Fe6CoMnNi2 intermetallic (space group P4mm, #99) by rSCAN (remark: doubtful: it includes the strain energy of another functional's geometry) -> energy of formation 0.09 eV per atom
Mg2Cd2S3Se (space group Pmm2, #25) by DFT-LDA -> energy of formation -1.04 eV per atom
MnZn2Ta2O8 (space group C2/c) by PBE+U -> energy of formation -2.68 eV per atom
Ga4Sb3As (space group P3m1, #156) by DFT (PBE) -> energy of formation -0.18 eV per atom